Calculated properties

* zinc-blende aluminum phosphide (F-43m, no. 216): DFT (LDA) volume per atom 20.1 Å³/atom
* α-iron orthosilicate: PBE+U elastic stiffness constant C33 234 GPa, elastic stiffness constant C44 25.9 GPa, elastic stiffness constant C66 8.4 GPa
* cubic perovskite thallium manganese chloride (Pm-3m, no. 221): rVV10 elastic stiffness constant C33 66.8 GPa, elastic stiffness constant C44 17.1 GPa, elastic stiffness constant C66 17.1 GPa
* V2GeC (P63/mmc, no. 194): MS2 magnetization M 0.00 μ_B/atom
* rock-salt manganese(II) oxide: BLYP spin moment per Mn atom 4.07 μB; vs experiment: ordered moment = 4.7 μB (rock-salt, for Mn)
* orthorhombic potassium cyanide (Pmmn, no. 59): PBE0 calculated band gap Eg 7.76 eV
* c-zirconium dioxide: DFT-r2SCAN zone-center transverse-optic mode frequency ωTO 243 1/cm; vs experiment: zone-centre TO phonon = 354 cm⁻¹ (fluorite)
* matlockite-type barium chloride fluoride (P4/nmm, no. 129): BLYP vL 3.76 km s⁻¹, transverse sound velocity vt 1.98 km s⁻¹, characteristic Debye temperature Θ 225 K